Calculated properties

Calculations on the (010) surface of Sr4Ca3Au2 (No. 12) (t_film = 4.1 Å) with PBEsol yield a surface energy of 0.46 J/m². Calculations on the (100) surface of LaNiRhSn2 (No. 129) (t_film = 8.8 Å) with PBEsol yield a surface energy of 1.23 J/m².